Simulation summary

Formula, Symmetry, Theory, Result
Y-Sc-Zn-Sn compound YScZn2Sn2, No. 194, PBEsol with spin–orbit coupling, intraband plasma frequency Ω_p 2.7 eV; Fermi velocity v_F (rms) 0.56 ×10⁶ m/s; logarithmic moment ω_ln of the Eliashberg function 15 meV; Allen–Dynes root-mean-square phonon frequency ω_2 18 meV; λ⟨(ħω)²⟩ 40 meV²; λ-weighted median phonon energy 17 meV
Y2Sc2O, P4/mmm, r2SCAN meta-GGA, intraband plasma frequency Ω_p 3.4 eV; Fermi velocity v_F (rms) 0.30 ×10⁶ m/s; logarithmic moment ω_ln of the Eliashberg function 14 meV; Allen–Dynes root-mean-square phonon frequency ω_2 17 meV; λ⟨(ħω)²⟩ 170 meV²; λ-weighted median phonon energy 14 meV
Ba-Ir-In compound BaIrIn2, No. 63, PBEsol with spin–orbit coupling, intraband plasma frequency Ω_p 3.2 eV; Fermi velocity v_F (rms) 0.45 ×10⁶ m/s; N(E_F) for both spins 0.48 per eV per atom; λ_e-ph 0.43; transport EPC parameter 0.42; λ_tr-weighted median phonon energy 8.9 meV
half-Heusler MgCuSb, No. 216, PBEsol with spin–orbit coupling, intraband plasma frequency Ω_p 2.7 eV; Fermi velocity v_F (rms) 0.63 ×10⁶ m/s; logarithmic moment ω_ln of the Eliashberg function 13 meV; Allen–Dynes root-mean-square phonon frequency ω_2 17 meV; λ⟨(ħω)²⟩ 38 meV²; λ-weighted median phonon energy 15 meV
titanium diantimonide (TiSb2), No. 140, PBEsol with spin–orbit coupling, Drude plasma frequency in the a direction 1.5 eV; plasma energy along the c axis 1.7 eV
dihafnium silicide (Hf2Si), No. 140, PBEsol with spin–orbit coupling, Drude plasma frequency in the a direction 2.8 eV; plasma energy along the c axis 4.7 eV
Ca2RhAgN, P4/mmm, r2SCAN meta-GGA, intraband plasma frequency Ω_p 4.7 eV; Fermi velocity v_F (rms) 0.64 ×10⁶ m/s; logarithmic moment ω_ln of the Eliashberg function 18 meV; Allen–Dynes root-mean-square phonon frequency ω_2 37 meV; λ⟨(ħω)²⟩ 250 meV²; λ-weighted median phonon energy 20 meV
La-Rh-Sn compound LaRhSn, No. 189, r2SCAN meta-GGA, Drude plasma frequency in the a direction 2.6 eV; plasma energy along the c axis 2.9 eV